InSc2Cu3O6 [C2/m] | LAK (remark: doubtful: it includes the strain energy of another functional's geometry) | mixing energy relative to CuInO2 and CuScO2 in the R-3m structure 17.04 meV atom⁻¹
antifluorite Mg2C, Mg-site W, 1 in 32 | LDA (remark: doubtful: the moment doesn't fit the electron count, so bands are partly filled on this k-mesh) | M_tot per cell 0.963 Bohr magnetons | largest local magnetic moment (spin contribution) 0.499 Bohr magnetons
PdIn2 [I4/mcm], (100) surface, 13.1 Å film | v2-sregTM | vacuum work function 3.85 eV
AlRuCrHf [F-43m] | PBEsol | cell volume per atom 15.1 Å³ per atom
GaSF [Pnnm], P substituting for S, 1 in 8 | LDA | M_tot per cell 1 Bohr magnetons | largest local magnetic moment (spin contribution) 0.313 Bohr magnetons
Ga2CuTi6 [P-62m], Ti-site Mg (12-fold site), 1 in 18 | r2SCAN | unit-cell edge length a 7.334 angstrom | unit-cell parameter c 3.129 angstrom | avg. dopant–NN distance (12 neighbors) 2.914 angstrom | change in cell volume per atom 0.424 %
CdIn4Sb4Se [Cm], neutral Sb-on-In antisite (site 4 of 4), 30-atom cell, from the pure elements | r2SCAN (remark: doubtful: it includes the strain energy of another functional's geometry) | E_f 1.86 eV
RuFeSc10 [P-1] | r2SCAN+rVV10 | calculated band gap 0.00 eV